## LuBiCl6 (R-3, #148)
HSE06 results
computed energy band gap: 4.64 eV

## LiYTe2 (I4_1/amd, #141)
r²SCAN+rVV10 results
density: 5.10 g/cm3
cohesive energy of the solid: 4.25 eV/atom